Calculated properties

La5Ga2 (Ibam, No. 72) by WC (remark: doubtful: it includes the strain energy of another functional's geometry) -> E_form -0.32 eV atom⁻¹
Fe5CoNi4 (P4/mmm, No. 123) by HSE06 (remark: doubtful: it includes the strain energy of another functional's geometry) -> E_form -0.14 eV atom⁻¹
SrIn8 (I4/mmm, No. 139) by PET-OMAD-S (machine-learned potential) (remark: doubtful: it relaxed to a cell whose proportions differ from the given one's by over 8%) -> E_form -0.15 eV atom⁻¹
Sc2Cu2Bi (P4/mbm, No. 127) by vdW-DF3-opt2 (remark: doubtful: it includes the strain energy of another functional's geometry) -> E_form -0.39 eV atom⁻¹
La2Rh2Zn (C2/c, No. 15) by HSE06 (remark: doubtful: it includes the strain energy of another functional's geometry) -> E_form -0.82 eV atom⁻¹
Zr3NbCu2 (P4/mmm, No. 123) by r2SCAN -> E_form -0.03 eV atom⁻¹
CsAuSe2S (C2/c) by PET-OMat-S (machine-learned potential) -> E_form -0.49 eV atom⁻¹
GeTiO4 (Pmmm, No. 47) by RPA@r²SCAN -> E_form -2.52 eV atom⁻¹
MgLa2Co2 (Immm, No. 71) by PBEsol -> E_form -0.03 eV atom⁻¹
K4NiO4 (C2/m, No. 12) by r2SCAN -> E_form -1.28 eV atom⁻¹
AlGa3S4Se2 (Cm, No. 8) by PBEsol -> E_form -0.73 eV atom⁻¹
Sr2TeSe5 (Cmm2, No. 35) by r2SCAN -> E_form -1.13 eV atom⁻¹
Ca5Pd4Au (P4/mmm, No. 123) by PBEsol -> E_form -0.65 eV atom⁻¹
CaCo2Sn2 (I4/mmm) by r2SCAN -> E_form -0.11 eV atom⁻¹
Pd4Ag5 (I4/mmm) by HSE06 (remark: doubtful: it includes the strain energy of another functional's geometry) -> E_form -0.11 eV atom⁻¹
Cr2Se2ClI (Pmm2, No. 25), nanosheet, 1 layer by SevenNet-l3i5 (machine-learned potential) (remark: doubtful: it includes the strain energy of another functional's geometry) -> E_form -0.65 eV atom⁻¹
RbMnVBr6 (P312, No. 149) by PBEsol -> E_form -1.15 eV atom⁻¹
V2Al3 (C2/m) by PET-OMAD-S (machine-learned potential) -> E_form -0.22 eV atom⁻¹
ScPd2Ga (P6_3/mmc, No. 194) by PET-OMat-S (machine-learned potential) -> E_form -0.83 eV atom⁻¹
BiSbIn6S12 (Pm, No. 6) by r2SCAN -> E_form -0.64 eV atom⁻¹
Ga6P2As3Sb (Pmm2, No. 25) by AM05 -> E_form -0.31 eV atom⁻¹
CdInGaSiAs4 (I-4, No. 82) by WC -> E_form -0.17 eV atom⁻¹
Ni2Co8Pt (C2/m, No. 12) by MACE-MPA-0 (machine-learned potential) -> E_form -0.01 eV atom⁻¹
SrMg2I6 (C2/m), sheet, 1 layer by LDA (remark: doubtful: it includes the strain energy of another functional's geometry) -> E_form -1.70 eV atom⁻¹